Q: What does r²SCAN on r²SCAN+rVV10 geometries give for a surface Hf atom (bonded to 6 O, and to C of the adsorbate; 1.5 Å below the adsorbate-free surface's top heavy atom) beside intact adsorbed InMe3 on hydroxylated monoclinic HfO2(-111), with 2.3 terminal OH and 2.3 bridging OH per nm² (coverage 0.76 per nm²)?
A: The Bader charge on Hf in the ground state is 2.62 e and the Q_Bader of Hf (final state, incl. core-hole charge) is 2.71 e.